r2SCAN+U gives FeCrTi2Si2O10 (C2) a ρ of 3.85 g/cm3 and a signed distance to the hull of all other phases (positive above) of 44 meV atom⁻¹. r2SCAN+rVV10 gives In12P10S3 (R3) a ρ of 4.61 g/cm3, a signed distance to the hull of all other phases (positive above) of 24 meV atom⁻¹ and a cohesive energy Ec of 3.47 eV/atom. DFT-r2SCAN gives lithium scandium rhodium germanide (Li19Sc4RhGe8) (F-43m) (spin-restricted) a ρ of 3.41 g/cm3, a cohesive energy Ec of 3.05 eV/atom and a density of states at the Fermi level of 0.201 per eV per atom. r2SCAN+rVV10 predicts that magnesium manganese telluride (MgMn2Te3) (Cmc21) has a ρ of 4.50 g/cm3, a signed distance to the hull of all other phases (positive above) of 26 meV atom⁻¹ and a cohesive energy Ec of 3.40 eV/atom. r2SCAN+rVV10 gives potassium calcium yttrium telluride (K3CaY3Te7) (R3m) a ρ of 4.48 g/cm3 and a cohesive energy Ec of 4.20 eV/atom. DFT-r2SCAN gives nickel manganese oxide (Ni2Mn3O8) (C2/m) a ρ of 5.37 g/cm3, a signed distance to the hull of all other phases (positive above) of 34 meV atom⁻¹ and a cohesive energy Ec of 4.98 eV/atom. r2SCAN+U gives perovskite InCrO3 a ρ of 6.78 g/cm3. DFT-r2SCAN predicts that nickel manganese titanium nitride (NiMnTi2N4) (Pmmn) has a ρ of 5.16 g/cm3, a signed distance to the hull of all other phases (positive above) of 115 meV atom⁻¹, a cohesive energy Ec of 5.58 eV/atom and a density of states at the Fermi level of 0.23 per eV per atom. r2SCAN+U gives lanthanum titanium oxide (LaTiO3) (P4/mbm) a ρ of 6.26 g/cm3. DFT-r2SCAN predicts that inverse Heusler Fe2RhGe has a ρ of 9.39 g/cm3, a signed distance to the hull of all other phases (positive above) of 62 meV atom⁻¹, a cohesive energy Ec of 4.88 eV/atom and a density of states at the Fermi level of 0.56 per eV per atom. DFT-r2SCAN gives intermetallic SrNb (P21/c) a ρ of 4.17 g/cm3, a signed distance to the hull of all other phases (positive above) of 59 meV atom⁻¹, a cohesive energy Ec of 4.05 eV/atom and a density of states at the Fermi level of 0.90 per eV per atom. DFT-r2SCAN gives KGe2N3 (Cmc21) a ρ of 4.80 g/cm3, a signed distance to the hull of all other phases (positive above) of -69 meV atom⁻¹ and a cohesive energy Ec of 4.09 eV/atom. r2SCAN+rVV10 predicts that palladium sulfide (Pd2S) (Pmna) has a ρ of 8.32 g/cm3, a signed distance to the hull of all other phases (positive above) of 52 meV atom⁻¹, a cohesive energy Ec of 4.28 eV/atom and a density of states at the Fermi level of 0.20 per eV per atom. r2SCAN+U gives nickel molybdenum oxide (Ni3MoO6) (P-1) a ρ of 5.98 g/cm3 and a signed distance to the hull of all other phases (positive above) of 36 meV atom⁻¹. r2SCAN+rVV10 gives Au5SbS4 (P-1) a ρ of 9.10 g/cm3, a signed distance to the hull of all other phases (positive above) of 6 meV atom⁻¹ and a cohesive energy Ec of 3.54 eV/atom. r2SCAN+U predicts that magnesium manganese vanadium oxide (Mg5MnV2O8) (Pm) has a ρ of 4.35 g/cm3 and a signed distance to the hull of all other phases (positive above) of 30 meV atom⁻¹. DFT-r2SCAN predicts that Ca3ScTiO6 (R-3c) has a ρ of 3.80 g/cm3, a signed distance to the hull of all other phases (positive above) of 55 meV atom⁻¹ and a cohesive energy Ec of 6.24 eV/atom. r2SCAN+U predicts that manganese vanadium fluoride (MnVF7) (C2/m) has a ρ of 3.12 g/cm3 and a signed distance to the hull of all other phases (positive above) of 19 meV atom⁻¹. r2SCAN+rVV10 predicts that CoAuSe2 (R-3m) (no spin) has a ρ of 8.86 g/cm3, a cohesive energy Ec of 3.80 eV/atom and a density of states at the Fermi level of 0.068 per eV per atom. DFT-r2SCAN gives alpha-Ga2O3 (R-3c) (no spin) a ρ of 6.46 g/cm3 and a cohesive energy Ec of 4.91 eV/atom. Measurements on Ga2O3 (C2/m) find a cohesive energy of 4.94 eV per atom (heats of formation). Measurements on Ga2O3 (α, R-3c) find a density of 6.44 g/cm³ (X-ray density). DFT-r2SCAN gives manganese rhodium carbide (Mn9Rh9C2) (P42/m) a ρ of 8.93 g/cm3, a cohesive energy Ec of 4.96 eV/atom and a density of states at the Fermi level of 0.154 per eV per atom. DFT-r2SCAN gives Ba2Au(PO4)2 (C2/m) a ρ of 5.05 g/cm3, a signed distance to the hull of all other phases (positive above) of 38 meV atom⁻¹ and a cohesive energy Ec of 5.38 eV/atom. DFT-r2SCAN gives BaLa3As3S (P4/mmm) a ρ of 5.50 g/cm3, a signed distance to the hull of all other phases (positive above) of 42 meV atom⁻¹ and a cohesive energy Ec of 5.12 eV/atom. r2SCAN+rVV10 predicts that iridium tungsten oxide (Ir2WO7) (Pc) has a ρ of 10.24 g/cm3, a signed distance to the hull of all other phases (positive above) of 82 meV atom⁻¹, a cohesive energy Ec of 5.80 eV/atom and a density of states at the Fermi level of 0.36 per eV per atom. DFT-r2SCAN predicts that Co4IrGa8 (P4/mmm) has a ρ of 8.89 g/cm3, a signed distance to the hull of all other phases (positive above) of 42 meV atom⁻¹, a cohesive energy Ec of 3.98 eV/atom and a density of states at the Fermi level of 0.40 per eV per atom. DFT-r2SCAN predicts that yttrium cobalt silicide (Y4CoSi2) (Pnma) has a ρ of 4.79 g/cm3, a signed distance to the hull of all other phases (positive above) of 91 meV atom⁻¹ and a cohesive energy Ec of 4.90 eV/atom. r2SCAN+rVV10 gives cobalt rhodium zirconium telluride (CoRhZrTe6) (P-3m1) a ρ of 7.35 g/cm3, a signed distance to the hull of all other phases (positive above) of 33 meV atom⁻¹, a cohesive energy Ec of 4.08 eV/atom and a density of states at the Fermi level of 0.43 per eV per atom. DFT-r2SCAN predicts that WFe2 (P63/mmc) has a ρ of 12.68 g/cm3, a signed distance to the hull of all other phases (positive above) of 133 meV atom⁻¹, a cohesive energy Ec of 5.63 eV/atom and a density of states at the Fermi level of 0.66 per eV per atom. DFT-r2SCAN gives intermetallic CaTh2Sc (Fm-3m) a ρ of 7.27 g/cm3, a signed distance to the hull of all other phases (positive above) of 247 meV atom⁻¹, a cohesive energy Ec of 4.25 eV/atom and a density of states at the Fermi level of 1.07 per eV per atom. DFT-r2SCAN predicts that Ga2HfTaN5 (Pmn21) has a ρ of 8.94 g/cm3, a signed distance to the hull of all other phases (positive above) of 189 meV atom⁻¹ and a cohesive energy Ec of 5.85 eV/atom. r2SCAN+rVV10 predicts that Hf2Si3Bi2 (P21/m) has a ρ of 9.64 g/cm3, a signed distance to the hull of all other phases (positive above) of 104 meV atom⁻¹, a cohesive energy Ec of 5.10 eV/atom and a density of states at the Fermi level of 0.41 per eV per atom. DFT-r2SCAN predicts that Sc4Si3 (I-43m) has a ρ of 3.22 g/cm3, a signed distance to the hull of all other phases (positive above) of 283 meV atom⁻¹, a cohesive energy Ec of 4.85 eV/atom and a density of states at the Fermi level of 0.64 per eV per atom.